First-principles data

With HSE06 ΔSCF on r2SCAN geometries, we obtain for an O atom (neighbours Ga at 1.83 Å (which has 4 O), In at 2.11 Å (6 O), In at 2.19 Å (6 O)) in amorphous In-Ga-Zn-O (In:Ga:Zn = 2:3:1) (defect-free, quenched sample 3) (remark: not checked against measurements; a learned potential made the glass) an O 1s XPS binding energy shift vs. the mean over O atoms in the defect-free film of -0.61 eV.
Calculations on an O atom (neighbours In at 2.09 Å (which has 5 O), In at 2.10 Å (5 O), In at 2.23 Å (6 O); 2.7 Å from the defect) at an O vacancy holding one H (charge +1; as H on metal; the missing O was bonded to 2 In and 1 Ga; nearest metals Ga at 2.0 Å, In at 2.1 Å, In at 2.2 Å, In at 3.4 Å and In at 3.6 Å) in amorphous In-Ga-O with In:Ga = 2:1 with LAK ΔSCF on r2SCAN geometries (remark: not checked against measurements; a learned potential made the glass; includes a lasting rearrangement of the glass; without the cell's charged background, about 0.2 eV higher per unit of positive charge) yield an O 1s XPS binding energy shift vs. the mean over O atoms in the defect-free film of -0.25 eV.
With PBEsol ΔSCF on r2SCAN+rVV10 geometries, we obtain for an O atom (in CHCuO2; bonded to C and Cu; one of 2 alike) of the adsorbed product of the step O-Cu(hfac)* + HCOOH → O-Cu(O2CH)* + Hhfac (earlier: Cu(hfac)2 binds at O-H and loses hfac as Hhfac) on (101) surface of α-cristobalite SiO<sub>2</sub> with a single-silanol density of 4.9 nm⁻² (coverage 0.61 per nm²) (remark: not checked against measurements; the product may have lower forms) an O 1s binding energy shift relative to O bonded to C in gas-phase HCOOH of -1.07 eV.
Calculations on an O atom (bonded to 1 Si at 1.63 Å and 1 Al at 1.69 Å with an angle of 124°; 4.7 Å from the defect's centre; 0.8 Å into the amorphous SiO2 from the interface) at interstitial H (charge -1; 2.2 Å into the amorphous Al2O3 from the interface) in a stack of amorphous Al2O3 on amorphous SiO2 with PBEsol ΔSCF on HSE06 geometries (remark: atoms' shifts narrowly missed their lab check; one small model of the interface; includes a wider rearrangement of the stack) yield an O 1s CLS vs. the same atom with the defect absent of -0.54 eV, an O 1s core-level shift in the initial-state approximation, with respect to the same atom in the absence of the defect of -0.56 eV and a contribution of final-state screening to the oxygen 1s XPS shift compared with the same atom without the defect of 0.02 eV.